Compound; System; Method; Remark; Reverse barrier (from the adsorbed products) [eV]
(10-10) face of AlN with one F adsorbed on each topmost Al site and one H on each topmost N site; "etch step *Al + *NH2 + HBr(g) → *Al-Br + NH3(g) (HBr turning NH2 into NH3; once the site has reacted with 1 HBr), 0.93 nm² cell"; r2SCAN+rVV10; "not checked against measurements; a higher saddle may lie on the way; a lower path may exist; includes the relief of any strain from the step before; the reference surface relaxed to a lower form; the saddle covers only a later part of the step; the saddle covers only part of the step"; 0.09